Calculated properties

- CH3CH(CH3)OH* dissociation to CH3C(CH3)OH* and H* on Ir(111) with 1.9 preadsorbed methylcyclopentadienyl groups per nm², lateral cell area: 1.61 nm²: rev-vdW-DF2 (remark: this method missed its lab check on clean surfaces' barriers) activation energy from the adsorbed reactant 0.72 eV
- reaction Ru(Me-amd)2(CO)2* → Ru(CH3NC(CH3)NCH2)(Me-amd)(CO)2* + H* on Ru(0001) precovered with 5.0 H per nm², 1.59 nm² cell, Me-amd: N,N'-dimethylacetamidinate: r2SCAN+rVV10//rev-vdW-DF2 (remark: the same calculation in rev-vdW-DF2 missed its lab check on clean surfaces' barriers; the search may have missed a lower arrangement of the layer) activation energy from the adsorbed reactant 0.47 eV, saddle-point energy with respect to the gaseous reactant -4.85 eV
- AlCl2* → AlCl* + Cl* on the Al-terminated NiAl(100) surface: optB88-vdW//rev-vdW-DF2 (remark: the same calculation in rev-vdW-DF2 missed its lab check) activation energy from the adsorbed reactant 0.12 eV
- HCOOH* dissociation into HCO* and OH* on Mo(110) with 2.7 preadsorbed N(CH3)2 per nm², lateral cell area: 1.12 nm²: optB88-vdW//rev-vdW-DF2 (remark: the same calculation in rev-vdW-DF2 missed its lab check on clean surfaces' barriers) activation energy from the adsorbed reactant 0.14 eV, reverse activation energy relative to the separately adsorbed products 1.74 eV, ΔΔE_TS (covered − clean, each vs. gas phase) 0.03 eV